| compound | space group | theory | remark | formation energy [eV per atom] |
|---|---|---|---|---|
| rhombohedral CsCd₂BO₃Cl₂ | R32 | MS1 | - | -1.75 |
| ScNiRh2B2 | Cccm | PET-OMat-S (machine-learned potential) | - | -0.59 |
| trigonal ZrSiNbN₃ | P3m1 | HSE | - | -0.89 |
| monoclinic PbCdSn₂Te₄ | P2/m | SCAN | doubtful: it includes the strain energy of another functional's geometry | -0.27 |
| rhombohedral Ag₃AuTe₂ | R32 | GGA-PBEsol | - | 0.07 |
| tetragonal WNi₂Al₃ | P4/mmm | HSE | doubtful: it includes the strain energy of another functional's geometry | -0.45 |
| orthorhombic NbCuZn | Cmcm | BEEF-vdW | - | 0.08 |
| rhombohedral LiAl₂NbO₆ | R3 | LDA | doubtful: it includes the strain energy of another functional's geometry | -3.14 |
| ZnCrO3 | R-3 | r²SCAN+rVV10 | - | -1.95 |
| Hf4Nb4InSn | Cmmm | HSE | - | -0.18 |
| rhombohedral ScGaAl₂N₄ | R3m | r²SCAN | - | -1.39 |
| hexagonal ZrCuGe | P6₃/mmc | HSE | - | -0.63 |
| rhombohedral Bi₃ScSe₃Te₃ | R3m | r²SCAN+rVV10 | - | -0.63 |
| rhombohedral Au₂GeSb | R3m | HSE | - | 0.11 |
| TaRh2Zn | P4/mmm | PET-MAD-S 1.6 (machine-learned potential) | - | -0.58 |
| cubic TiFeCoGa | F-43m | GGA-PBEsol | - | -0.54 |
| rhombohedral MoPd₃ | R-3m | RPA@r²SCAN | - | -0.04 |
| orthorhombic Mo₃Rh₅ | Amm2 | rVV10 | - | -0.20 |
| tetragonal KLi₂F₃ | I4/mmm | GGA-PBEsol | - | -2.86 |
| orthorhombic Rb₂Pd₃Se₄ | Fmmm | SevenNet-l3i5 (machine-learned potential) | - | -0.73 |
| triclinic BaB₂ZrS₃O₃ | P1 | r²SCAN | - | -2.21 |
| rhombohedral CdHg₄S₃Te₂ | R3m | r²SCAN+rVV10 | - | -0.24 |
| rhombohedral Zr₂InN | R-3m | SCAN | doubtful: it includes the strain energy of another functional's geometry | -1.24 |
| tetragonal Fe₂SiGe | P4/mmm | RPA@PBEsol | doubtful: it includes the strain energy of another functional's geometry | -0.08 |